{"formula": "YbCuGa3", "sg": "C2/m", "xc": "r2SCAN", "plasma frequency ωp [eV]": 5.03, "RMS Fermi velocity [×10⁵ m/s]": 6.09, "resistivity–mean free path product (ρλ) [×10⁻¹⁶ Ω m²]": 12.2, "lowest free-carrier plasma energy [eV]": 4.85, "largest intraband plasma frequency [eV]": 5.23, "ρλ product along the best axis [×10⁻¹⁶ Ω m²]": 11.0}
{"formula": "BaPb₅S₆", "sg": "C2/m, No. 12", "xc": "r2SCAN+rVV10", "average Bader charge of Ba [e]": 1.45, "average Bader charge of Pb [e]": 1.05, "average Bader charge of S [e]": -1.11}
{"formula": "LaAg₅Al₂", "sg": "Immm, No. 71", "xc": "r2SCAN", "interband contribution to ε2 at 0.5 eV": 91, "interband contribution to ε2 at 0.75 eV": 63, "interband contribution to ε2 at 1 eV": 38, "interband contribution to ε2 at 1.25 eV": 29, "interband contribution to ε2 at 1.5 eV": 21, "interband contribution to ε2 at 2 eV": 10}
{"formula": "Cs₃K₂OsO₆", "sg": "C2/m, No. 12", "xc": "r2SCAN", "O 2p electron count per atom (filled states)": 5.0, "DOS-weighted average of E − EF over occupied O 2p states [eV]": -3.36}
{"formula": "TmPaS4", "sg": "P2/m", "xc": "r2SCAN+rVV10", "electron effective mass m* (in-plane) [m_0]": 4.2, "electron DOS effective mass [m_0]": 10, "conduction-band effective DOS at room temperature [cm^-3]": 8.2e+20, "energy separation between the two lowest conduction bands [eV]": 0.00, "hole mass [m_0]": 1.0, "in-plane effective mass of holes [m_0]": 0.87}
{"formula": "MoFeRh₂", "sg": "I4/mmm, No. 139", "xc": "r2SCAN", "interband contribution to ε2 at 3 eV": 34, "interband contribution to ε2 at 5 eV": 9.0}
{"formula": "cebaite-(Ce) (Ba₃Ce₂(CO₃)₅F₂)", "xc": "r2SCAN+U", "elastic stiffness C11 [GPa]": 154, "elastic stiffness C12 [GPa]": 41.9, "elastic stiffness C13 [GPa]": 46.4, "elastic stiffness C22 [GPa]": 149, "elastic stiffness C23 [GPa]": 51.1, "elastic stiffness C33 [GPa]": 98.8}
{"formula": "Ba₂GaF₈", "sg": "P-1, No. 2", "xc": "r2SCAN", "elastic stiffness C44 [GPa]": 30.6, "elastic stiffness C55 [GPa]": 34.5, "elastic stiffness C66 [GPa]": 25.0, "elastic stiffness C14 [GPa]": -3.5, "elastic stiffness C15 [GPa]": 3.0, "elastic stiffness C16 [GPa]": -8.0}